ordered Ta0.5Nb0.5P2 (No. 8), (010) face, thickness t = 4.9 Å by GGA-PBE (remark: doubtful: it includes the strain energy of another functional's geometry) -> E_surf 1.97 J/m²